Computed values

At the r2SCAN level, AgPt2Y [#139] shows a unscreened plasma energy of free electrons of 4.95 eV, a lowest plasmon of 12.19 eV, an interband onset of 0.47 eV, a sunlight absorbed by an opaque piece of 44 %, a daylight through a 10 nm film of 18 % and a width of hyperbolic range of 0.00 eV.
According to r2SCAN, Cu2MgZr [#194] has a unscreened plasma energy of free electrons of 3.74 eV, a least unscreened plasma energy over polarisations of 3.52 eV, a lowest plasmon of 13.44 eV, a sunlight absorbed by an opaque piece of 46 %, a daylight through a 10 nm film of 29 % and a width of hyperbolic range of 0.00 eV.
At the r2SCAN level, As2Pd2Sr [#139] shows a unscreened plasma energy of free electrons of 4.86 eV, a least unscreened plasma energy over polarisations of 4.37 eV, a lowest plasmon of 3.53 eV, a width of clear window above plasmon of 0.00 eV, a plasmonic quality −ε1/ε2 at 633 nm of 0.09 and a sunlight absorbed by an opaque piece of 48 %.
According to r2SCAN+rVV10, GaSiTe4 [#82] has a unscreened plasma energy of free electrons of 2.70 eV, a least unscreened plasma energy over polarisations of 2.59 eV, a lowest plasmon of 16.41 eV, a sunlight absorbed by an opaque piece of 68 %, a daylight through a 10 nm film of 59 % and a width of hyperbolic range of 0.00 eV.
According to r2SCAN, Ca3Pd4Si2 [#12] has a unscreened plasma energy of free electrons of 4.20 eV, a least unscreened plasma energy over polarisations of 1.54 eV, a lowest plasmon of 11.74 eV, a plasmonic quality −ε1/ε2 at 633 nm of 0.74, a sunlight absorbed by an opaque piece of 39 % and a daylight through a 10 nm film of 47 %.
At the r2SCAN level, GeSnY2 [#11] shows a unscreened plasma energy of free electrons of 3.57 eV, a least unscreened plasma energy over polarisations of 1.77 eV, a lowest plasmon of 14.36 eV, a sunlight absorbed by an opaque piece of 52 %, a daylight through a 10 nm film of 28 % and a width of hyperbolic range of 0.13 eV.
According to r2SCAN, As2C3Ti5 [#166] has a unscreened plasma energy of free electrons of 3.69 eV, a lowest plasmon of 21.56 eV, a sunlight absorbed by an opaque piece of 46 %, a daylight through a 10 nm film of 26 %, a width of hyperbolic range of 0.00 eV and a mean interband ε2 from 800 to 2500 nm of 30.
At the r2SCAN level, BaGePt2Si [#129] shows a unscreened plasma energy of free electrons of 4.51 eV, a least unscreened plasma energy over polarisations of 2.50 eV, a lowest plasmon of 12.72 eV, a plasmonic quality −ε1/ε2 at 633 nm of 0.54, a sunlight absorbed by an opaque piece of 37 % and a daylight through a 10 nm film of 32 %.
According to r2SCAN, NbCoGa5 [P4/mmm] has a unscreened plasma energy of free electrons of 4.95 eV, a least unscreened plasma energy over polarisations of 3.32 eV, a lowest plasmon of 15.54 eV, a sunlight absorbed by an opaque piece of 43 %, a daylight through a 10 nm film of 24 % and a width of hyperbolic range of 0.00 eV.
At the r2SCAN level, Ba3RhIn [C2/m] shows a unscreened plasma energy of free electrons of 1.41 eV, a least unscreened plasma energy over polarisations of 1.25 eV, a lowest plasmon of 8.33 eV, a sunlight absorbed by an opaque piece of 51 %, a daylight through a 10 nm film of 32 % and a width of hyperbolic range of 0.00 eV.
At the r2SCAN level, CY2Zn [#194] shows a unscreened plasma energy of free electrons of 2.69 eV, a least unscreened plasma energy over polarisations of 0.30 eV, a lowest plasmon of 12.12 eV, a sunlight absorbed by an opaque piece of 50 %, a daylight through a 10 nm film of 31 % and a width of hyperbolic range of 0.03 eV.
According to r2SCAN, Mg5Zn4Sn [P4/mmm] has a unscreened plasma energy of free electrons of 8.19 eV, a least unscreened plasma energy over polarisations of 7.54 eV, a lowest plasmon of 12.10 eV, a plasmonic quality −ε1/ε2 at 633 nm of 1.7, a sunlight absorbed by an opaque piece of 14 % and a daylight through a 10 nm film of 19 %.
According to r2SCAN+rVV10, BiLa4PTe2 [#10] has a unscreened plasma energy of free electrons of 3.14 eV, a least unscreened plasma energy over polarisations of 2.91 eV, a lowest plasmon of 1.28 eV, a width of clear window above plasmon of 0.00 eV, a sunlight absorbed by an opaque piece of 65 % and a daylight through a 10 nm film of 54 %.
According to r2SCAN, Pt3RuSi4Th2 [#115] has a unscreened plasma energy of free electrons of 3.41 eV, a least unscreened plasma energy over polarisations of 2.24 eV, a lowest plasmon of 17.74 eV, a sunlight absorbed by an opaque piece of 50 %, a daylight through a 10 nm film of 22 % and a width of hyperbolic range of 0.00 eV.
According to r2SCAN, In2Sn2Y [#63] has a unscreened plasma energy of free electrons of 5.65 eV, a least unscreened plasma energy over polarisations of 4.26 eV, a lowest plasmon of 12.92 eV, a plasmonic quality −ε1/ε2 at 633 nm of 0.74, a sunlight absorbed by an opaque piece of 25 % and a daylight through a 10 nm film of 16 %.
At the r2SCAN level, CdCu2Zr [#225] shows a unscreened plasma energy of free electrons of 4.33 eV, a lowest plasmon of 12.70 eV, a plasmonic quality −ε1/ε2 at 633 nm of 0.12, a sunlight absorbed by an opaque piece of 48 %, a daylight through a 10 nm film of 39 % and a mean interband ε2 from 800 to 2500 nm of 27.
According to r2SCAN, Hf2P2Sc [#127] has a unscreened plasma energy of free electrons of 2.23 eV, a least unscreened plasma energy over polarisations of 1.64 eV, a lowest plasmon of 19.13 eV, a sunlight absorbed by an opaque piece of 49 %, a daylight through a 10 nm film of 26 % and a width of hyperbolic range of 0.00 eV.
At the r2SCAN level, Mo2Ni6Cu [P42/mnm] shows a unscreened plasma energy of free electrons of 2.05 eV, a least unscreened plasma energy over polarisations of 1.84 eV, a lowest plasmon of 14.39 eV, a sunlight absorbed by an opaque piece of 36 %, a daylight through a 10 nm film of 8 % and a width of hyperbolic range of 0.00 eV.
According to r2SCAN, Rh5Sn4Sr2 [#69] has a unscreened plasma energy of free electrons of 3.36 eV, a least unscreened plasma energy over polarisations of 1.98 eV, a lowest plasmon of 11.73 eV, a plasmonic quality −ε1/ε2 at 633 nm of 0.19, a sunlight absorbed by an opaque piece of 45 % and a daylight through a 10 nm film of 37 %.
According to r2SCAN, AgBa2BiO6 [#225] has a unscreened plasma energy of free electrons of 3.07 eV, a lowest plasmon of 3.54 eV, a width of clear window above plasmon of 0.00 eV, a plasmonic quality −ε1/ε2 at 633 nm of 0.09, a sunlight absorbed by an opaque piece of 54 % and a daylight through a 10 nm film of 55 %.
At the r2SCAN level, CaCu9Sr2 [#166] shows a unscreened plasma energy of free electrons of 4.10 eV, a least unscreened plasma energy over polarisations of 3.86 eV, a lowest plasmon of 8.32 eV, a plasmonic quality −ε1/ε2 at 633 nm of 1.0, a sunlight absorbed by an opaque piece of 30 % and a daylight through a 10 nm film of 39 %.
According to r2SCAN, AgCu2NiSc4 [#166] has a unscreened plasma energy of free electrons of 4.89 eV, a least unscreened plasma energy over polarisations of 4.75 eV, a lowest plasmon of 12.46 eV, a plasmonic quality −ε1/ε2 at 633 nm of 0.29, a sunlight absorbed by an opaque piece of 40 % and a daylight through a 10 nm film of 51 %.
According to r2SCAN, Au4BaGa2Mg [#166] has a unscreened plasma energy of free electrons of 5.54 eV, a least unscreened plasma energy over polarisations of 2.61 eV, a lowest plasmon of 10.20 eV, a plasmonic quality −ε1/ε2 at 633 nm of 0.42, a sunlight absorbed by an opaque piece of 30 % and a daylight through a 10 nm film of 25 %.
At the r2SCAN level, Zr3Cu4Ga4 [Immm] shows a unscreened plasma energy of free electrons of 3.28 eV, a least unscreened plasma energy over polarisations of 3.00 eV, a lowest plasmon of 15.53 eV, a sunlight absorbed by an opaque piece of 45 %, a daylight through a 10 nm film of 24 % and a width of hyperbolic range of 0.00 eV.